First-principles data

N dangling bond (backed by three Al) with O in place of the N near the interface of Al2O3 on Al0.25Ga0.75N(0001), 1.3 Å into the Al0.25Ga0.75N from interface 2, the N face, (000-1), of Al0.25Ga0.75N against Al2O3 / TASK (remark: one site in one model; shallow levels aren't counted) / stable charge state q at EF = EV (Al0.25Ga0.75N): 1 e / thermodynamically stable charge state at EF = E_CBM in Al0.25Ga0.75N: 0.00 e
near-interface V_N, Si3N4 on the polar faces of Al0.25Ga0.75N, 4.0 Å into the amorphous Si3N4 from interface 2, the N face, (000-1), of Al0.25Ga0.75N against Si3N4, at a site bonded to 3 Si / HSE06 (remark: one site in one model; shallow levels aren't counted; the defect moves or rebonds away from this site) / stable charge state q at EF = EV (Al0.25Ga0.75N): 3 e / thermodynamically stable charge state at EF = E_CBM in Al0.25Ga0.75N: -1 e